According to HISS+SOC, ordered Hf$_{1.75}$Ti$_{1.25}$N$_{4}$ in Pm, monoclinic (remark: doubtful: it includes the strain energy of another functional's geometry) has a formation energy referenced to the Pnma phases of Hf$_{3}$N$_{4}$ and Ti$_{3}$N$_{4}$ of 33.00 meV/atom.
According to vdW-DF-C09, a (100) film of VZnGa2 (about 9 Å thick, with Ti for the outermost V) has a D(E) averaged from about 0.2 eV below to about 0.2 eV above E$_{F}$ of 0.793 states/eV per atom and a spin polarization near the Fermi level of -4.09 %.
According to TM, a neutral Li-on-Hf antisite (Li$_{\mathrm{Hf}}$) in HfLi$_{2}$Cs$_{2}$Se$_{4}$ in C222, orthorhombic (simulation box of 36 atoms) has a calculated maximum bandgap in the neighbourhood of the Fermi energy of 2.031 eV and a calculated highest occupied to lowest unoccupied eigenvalue gap of 0.049 eV.
At the ωB97X level, stannite CZTS shows a calculated band gap of 5.96 eV.
According to r2SCAN meta-GGA, substitutional Ge on the Cu site (Ge$_{\mathrm{Cu}}$) in AlCuPt$_{2}$ in P4/mmm, tetragonal (1 out of 8) has a unit-cell edge length a of 3.963 Å, a cell parameter along the c axis of 3.533 Å, a ⟨d$_{NN}$⟩ (dopant site, 12-fold coordination) of 2.725 Å and a relative change in volume per atom of 0.893 %.
According to r2SCAN meta-GGA, the (100) surface of CaNi4Sb2 in P42/mnm (11.3 Å film) has an average distance from each atom to its closest neighbor of 2.503 Å, a film thickness t from the outermost nuclear positions of 11.34 Å and a min. internuclear distance of 2.297 Å.
At the HSE06 hybrid DFT level, the (110) surface of AgAt in F-43m (7.0 Å film) shows a surface energy σ of 0.08 J/m2.
At the DFT-LDA level, a (101) slab of Au$_{4}$Fe (~8 Å thick ({551} of the parent cubic lattice), outermost Au replaced by Hg) shows a D(E) averaged from about 0.2 eV below to about 0.2 eV above E$_{F}$ of 0.733 states/eV per atom, a spin polarization near the Fermi level of -55.44 % and a maximum spin magnetic moment on a single atom of 2.905 μB.